First-principles data

crystal & space group & case & functional & remark & result \\
\hline
W2SSe2Te & Cm & - & rev-vdW-DF2 & - & directional harmonic mean hole mass ⟨1/m$_{h}$*⟩⁻¹ 0.995 mₑ \\
paraelectric lithium tantalate & - & - & DFT-PBE & - & directional harmonic mean hole mass ⟨1/m$_{h}$*⟩⁻¹ 1.774 mₑ \\
K4ZnPAs & R3m & - & DFT-PBEsol & doubtful & directional harmonic mean hole mass ⟨1/m$_{h}$*⟩⁻¹ 2.281 mₑ \\
Sn$_{2}$PtSSe$_{5}$ & #8 & - & DFT-PBE & doubtful & directional harmonic mean hole mass ⟨1/m$_{h}$*⟩⁻¹ 0.572 mₑ \\
Cd5SeTe4 & R3m & - & DFT (LDA) & doubtful: the gap is so narrow that the bands may be inverted & directional harmonic mean hole mass ⟨1/m$_{h}$*⟩⁻¹ 0.096 mₑ \\
SnSi$_{3}$C$_{4}$ & #215 & - & DFT-PBEsol & - & directional harmonic mean hole mass ⟨1/m$_{h}$*⟩⁻¹ 0.602 mₑ; Voigt–Reuss–Hill shear modulus 147.7 GPa; E$_{VRH}$ 354.2 GPa; highest Γ-point phonon frequency of the simulation cell 781.9 cm-1; SiC–SnC mixing energy (F-43m endmembers as reference) 87.70 meV/atom; Voigt-Reuss-Hill Poisson ratio ν$_{VRH}$ 0.199 \\
Be6TeSe5 & Cm & - & DFT-PBEsol & - & directional harmonic mean hole mass ⟨1/m$_{h}$*⟩⁻¹ 0.333 mₑ \\
InGaSe2 & R3m & sheet, 2 layers & PBE+D3(BJ) & - & directional harmonic mean hole mass ⟨1/m$_{h}$*⟩⁻¹ 1.875 mₑ \\